Computed values

Task: estimate the GGA-PBEsol result for ScBi2FeO6 in R3 (remark: doubtful: it includes the strain energy of another functional's geometry).
Answer: heat of formation -1.80 eV/atom

Task: estimate the PBE+D3(BJ) result for SrZrO$_{2}$Br$_{2}$ in P4mm.
Answer: heat of formation -2.71 eV/atom

Task: estimate the LDA result for In2GaAsSb2 in Pmn21.
Answer: heat of formation -0.15 eV/atom

Task: estimate the MACE-MPA-0 (machine-learned potential) result for A15 Cr$_{3}$Si.
Answer: heat of formation -0.33 eV/atom
In the lab, Cr3Si (Pm-3n) shows a formation enthalpy of -138 kJ/mol, or -0.357 eV/atom (298 K).